Calculated properties

Within RPBE//r2SCAN+rVV10, the etch step (*N)2(*NH)SiCl + HF(g) + H2O(g) → (*N)2(*NH)SiF + HCl(g) + H2O(g) (HF replacing Cl, with H2O as the proton's relay) on β-Si$_3$N$_4$(0001) surface with 6.0 NH$_2$ groups and 6.0 NH groups per nm² (supercell cross-section 1.50 nm²) (remark: r2SCAN+rVV10 missed its lab check on barriers) is found to have an E$_{act}$ (adsorbed reactants → TS) of 1.46 eV, an E$_{TS}$ (relative to separated reactants) of 0.87 eV and a reverse barrier height measured from the adsorbed product state of 1.76 eV.
Within RPBE//r2SCAN+rVV10, the reaction Et2S → C2H5S* + C2H5* (Et2S = diethyl sulfide) on clean Ru(0001) surface (simulation cell cross-section 1.01 nm²) (remark: r2SCAN+rVV10 missed its lab check on barriers; a lower path may exist) is found to have a surface reaction barrier starting from the adsorbed state of 1.03 eV and an apparent activation energy relative to the separated reactants of 0.22 eV.
The reaction Ru(C5H5)(CO)2* + H2 → RuH(C5H5)(CO)2* + H* (with that H on an atom that held the fragment, and then RuC7H6O2 leaves to the gas) on amorphous SiO2 with 4.1 OH per nm², carrying the product of O-H* + RuCpEt(CO)2 → O-Ru(C5H5)(CO)2* + C2H6 (1.45 nm² cell) was studied in ωB97M-V//r2SCAN+rVV10 (remark: not checked against measurements; one patch of a glass that a learned potential made; the precursor's own reaction is doubtful; the slab has a lower form), where its surface reaction barrier starting from the adsorbed state equals 1.19 eV, its apparent activation energy relative to the separated reactants equals 1.09 eV, its E(adsorbed products) − E(separated reactants) equals -0.61 eV, its reaction energy to the fully separated products, referenced to the separated reactants equals 0.35 eV and its ΔE$_{des}$ (gaseous product) equals 0.96 eV.
Within rev-vdW-DF2//r2SCAN+rVV10, the reaction N-H* + PH2(tBu) → N-PH2* + isobutane (PH2(tBu) = (tert-butyl)phosphine) on amorphous Si$_2$N$_2$O substrate exposing 1.7 NH$_2$, 3.4 OH and 3.4 NH sites per square nanometer (simulation cell cross-section 1.18 nm²) (remark: r2SCAN+rVV10 missed its lab check on barriers; its edge-sharing tetrahedra may be unusually reactive; one patch of a glass that a learned potential made; the slab has a lower form) is found to have a surface reaction barrier starting from the adsorbed state of 3.00 eV and an apparent activation energy relative to the separated reactants of 2.52 eV.
Within rev-vdW-DF2//r2SCAN+rVV10, the reaction NH3(g) → NH2* + H* (dissociative adsorption; NH2 goes to the Al atom and H to the N atom) at two top atoms that surface each other across a trough (bare Al and bare N) on clean (10$\bar{1}$0)-oriented AlN surface (periodic surface cell, 1.23 nm²) (remark: r2SCAN+rVV10 missed its lab check on barriers) is found to have a barrier height referenced to the adsorbed state of 0.14 eV, a TS energy vs. separated reactants of -1.68 eV and a reverse activation barrier E$_a$(rev) of 0.25 eV.
Within HSE06-D3(BJ)//r2SCAN+rVV10 with a ωB97M-V cluster correction, the etch step (*Si)(*SiH)2SiH + CF2(g) → (*Si)(*SiH)SiH-CF2-*SiH (CF2 inserting into the Si-Si chain bond) on slab of Si(110) whose top-layer atoms are each capped with one H (supercell cross-section 1.25 nm²) (remark: r2SCAN+rVV10 missed its lab check on barriers) is found to have an E$_{act}$ (adsorbed reactants → TS) of 0.81 eV, an E$_{TS}$ (relative to separated reactants) of 0.67 eV, a backward barrier of 2.14 eV and a largest energy rise from any state to a later one on the reaction profile (overall barrier) of 0.81 eV.
Within rev-vdW-DF2//r2SCAN+rVV10, the reaction O-H* + O-AlMe(OiPr)* → (O)2Al(OiPr)* + CH4 (later ligand exchange; following O-H* + AlMe2(OiPr) → O-AlMe(OiPr)* + CH4; the grafted Al is bonded to two O of the surface) on amorphous InGaZnO4 with 6.9 OH per nm² (1.16 nm² cell) (remark: r2SCAN+rVV10 missed its lab check on barriers; one patch of a glass that a learned potential made) is found to have an activation energy barrier (E$_a$) of 2.05 eV and a reverse barrier height with respect to an intermediate of 1.83 eV.
Within r2SCAN+rVV10, the etch step (*Si)GeH3 + H(g) → *Si• + GeH4(g) (H• breaking the last Ge-Si back bond, from the Ge side; once the site has reacted with 2 H2) on Si$_{0.5}$Ge$_{0.5}$(100)-2×1 capped with one H per dimer atom (starting geometry around one Ge atom: Ge-H bonds of 1.53, 1.53 and 1.54 Å, Ge-Si bond of 2.39 Å, in a cell of 1.22 nm²) (remark: this method missed its lab check on barriers; no saddle was found; one random arrangement of the alloy; semilocal DFT tends to lower or remove radicals' barriers) is found to have an activation barrier relative to the initial state of 0.00 eV and an overall barrier including desorption (largest rise from any state to a later one) of 0.25 eV.
The reaction H* + H* → H2(g) (recombinative desorption) at the two atoms of one dimer (Si-H and Si-H) on otherwise clean Si(001)-2×1, with one P atom in the nearest like top site that isn't bonded to the site (2.36 nm² cell) was studied in rev-vdW-DF2//r2SCAN+rVV10 (remark: r2SCAN+rVV10 missed its lab check on barriers), where its activation energy barrier (E$_a$) equals 2.41 eV and its activation energy of the reverse reaction starting from the adsorbed products equals 0.61 eV.
Within HSE06-D3(BJ)//r2SCAN+rVV10, the reaction Ru(chd)(CO)3 → Ru(chd)(CO)2* + CO (Ru(chd)(CO)3 = tricarbonyl(1,3-cyclohexadiene)ruthenium) on amorphous TiO$_2$ surface bearing 4.1 OH groups per nm² (simulation cell cross-section 1.46 nm²) (remark: r2SCAN+rVV10 missed its lab check on barriers; a lower path may exist; one patch of a glass that a learned potential made) is found to have a surface reaction barrier starting from the adsorbed state of 1.85 eV and an apparent activation energy relative to the separated reactants of 0.73 eV.
Within RPBE//r2SCAN+rVV10, the reaction HfCl4 → HfCl3* + Cl* (dissociative adsorption) on bare TiN(100) (1.16 nm² cell) (remark: r2SCAN+rVV10 missed its lab check on barriers; its electronic state is in doubt) is found to have a barrier height referenced to the adsorbed state of 1.42 eV, a TS energy vs. separated reactants of 0.06 eV and a reverse activation barrier E$_a$(rev) of 0.15 eV.
The etch step CH3F(g) → CH3 (on 1 O) + F (on 1 Mg) (CH3F breaking its C-F bond) on pristine MgO(100) (supercell cross-section 1.41 nm²) was studied in r2SCAN+rVV10 (remark: not checked against measurements), where its E$_{act}$ (adsorbed reactants → TS) equals 2.23 eV, its E$_{TS}$ (relative to separated reactants) equals 1.80 eV, its backward barrier equals 2.15 eV and its largest energy rise from any state to a later one on the reaction profile (overall barrier) equals 2.23 eV.